Calculated properties

r2SCAN+U+rVV10 run on C2H9Cl2NNiO4 [P2_1] finished: μ_Ni = 1.71 μ_B
r²SCAN run on TiFe2Pd8 [C2/m] finished: μ_Ti = -0.41 μ_B, μ_Fe = 3.45 μ_B
r2SCAN+U run on Cu2Ti3Nb(PO4)6 [R3] finished: μ_Nb = 0.04 μ_B
r²SCAN run on Al3CrTi4 [P4/mmm] finished: μ_Cr = -0.88 μ_B
r²SCAN run on tau-boride Co21Nb2B6 finished: μ_Nb = -0.24 μ_B, μ_B = -0.08 μ_B
r2SCAN+rVV10 run on UBaTe4 [C2/m] finished: μ_U = 2.35 μ_B
r²SCAN run on In2La2Sr [P4/mbm] finished: μ_Sr = 0.10 μ_B, μ_La = 0.14 μ_B
r²SCAN run on CuNi4Fe5 [P-1] finished: μ_Cu = 0.08 μ_B
r²SCAN run on Zr2NbPt9 [P4/mmm] finished: μ_Nb = 0.21 μ_B
r2SCAN+U run on Tl3Pu2Br8 [C2/m] finished: μ_Pu = 5.19 μ_B
r2SCAN+U run on BaFeNpO5 [C2/c] finished: μ_Fe = 3.32 μ_B, μ_Np = 1.08 μ_B
r²SCAN run on Al4Ni15Hf [P4/mmm] finished: μ_Hf = -0.04 μ_B
r²SCAN run on In2La2Ba [P4/mbm] finished: μ_La = 0.07 μ_B
r²SCAN run on LaRhPdSnSb [P4/nmm] finished: μ_Rh = 0.39 μ_B
r2SCAN+U run on IrNiNaO4 [Imma] finished: μ_Ni = 1.58 μ_B, μ_Ir = -0.78 μ_B
r2SCAN+rVV10 run on VSiTe3 [P-1] finished: μ_V = 2.10 μ_B